Calculated properties

monoclinic GaIn5P4Sb2 (#8) | DFT (PBEsol) | energy relative to the composition-weighted average of Ga3P2Sb and In3P2Sb in their Cm forms 6.096 meV per atom